With GGA-PBEsol, we obtain for NbN (P6_3mc) (at 3 GPa) a density of states within about 0.2 eV of the Fermi level of 0.288 states/eV per atom and a mean Fermi velocity of 3.278 10⁵ m/s. Calculations on Td-WSe2 with PBE+D3(BJ) yield a density of 9.258 g/cm³, a mean distance to the nearest neighbour of 2.548 Å, a lattice constant a of 3.288 Å, a lattice constant b of 5.909 Å, a lattice constant c of 12.62 Å and a mean distance from the Se site to its 3 nearest neighbours of 2.572 Å. When WSe2 (hexagonal, P63/mmc) is measured, the density is 9 g/cm³.